MACE-MPA-0 (machine-learned potential) predicts that the (100) facet of Pd3Pt4Ru (I4/mmm) (5.8 Å thick film) has a surface energy σ of 1.89 J/m^2.